Computed values

Compound, Space group, Theory, Shear modulus [GPa], Young's modulus [GPa]
CsAu, Pm-3m, r2SCAN+rVV10, 9.2, 23.5
SrRhZn2, R-3m, DFT (r2SCAN), 27, 72
NaZnBi, P63mc, DFT (r2SCAN), 25, 62
Ta2ReIr5B, P4/nmm, DFT (r2SCAN), 175, 447
GdVB4, P6/mmm, DFT (r2SCAN), 211, 477
Th3Pd5-type Y3Si5, -, DFT (r2SCAN), 63, 150
Ni2In3, P-3m1, DFT (r2SCAN), 55, 142
Na2Tl10O5Cl2, P2/m, r2SCAN+rVV10, 12, 31
Y2Sc6O3, I4/mmm, DFT (r2SCAN), 40, 102
YReB2, Pnma, DFT (r2SCAN), 143.2, 351
Cs2Te3, Cmc21, r2SCAN+rVV10, 8, 20
Cr3RhN, Pm-3m, DFT (r2SCAN), 100, 249